formula  space group  theory  formation energy [eV/atom]
Y4HfRu  P4/mmm, No. 123  DFT (LDA)  -0.08
MnRu2As  Fm-3m  DFT (LDA)  0.00
FeCo2In3Ga  C2/m, No. 12  SevenNet-l3i5 (machine-learned potential)  0.05
Y3CuAl3Ge2  P-62m, No. 189  MS2  -0.72